DFT results

Calculations on the ligand transfer F* + GaCl3 → Cl* + GaFCl2, which hands Cl to a top Si atom (originally bonded to 3 O and 1 F) on α-cristobalite SiO<sub>2</sub>(101) with an F coverage of 4.9 nm⁻² (1.63 nm² cell) with RPBE//r2SCAN+rVV10 (remark: not checked against measurements) yield an adsorption energy of the unreacted molecule (negative = exothermic) of 0.18 eV, an energy of the separated products relative to the separated reactants of 0.85 eV, a reaction energy before product desorption, relative to the separated reactants of 1.00 eV and an energy change on desorption of the gaseous product of -0.15 eV.